{"formula": "bare Co(0001) surface", "case": "ordered monolayer of the alcohol C10H5F17O (R-OH → RO* + ½ H2, R = 1H,1H,2H,2H-perfluorodecyl), grafting density 3.17 molecules/nm², 1 per simulation cell", "xc": "rev-vdW-DF2", "remark": "not checked against measurements; uncertain by about 0.2 μB", "spin moment of the ferromagnetic slab after coating minus that before [μB per molecule]": 0.0}
{"formula": "bare Ni(111)", "case": "ordered monolayer of C6H6O (R-OH → RO* + ½ H2, R = phenyl), 4.81 molecules per nm², 2 per cell", "xc": "rev-vdW-DF2", "remark": "not checked against measurements; uncertain by about 0.2 μB", "spin moment of the ferromagnetic slab after coating minus that before [μB per molecule]": 0.3}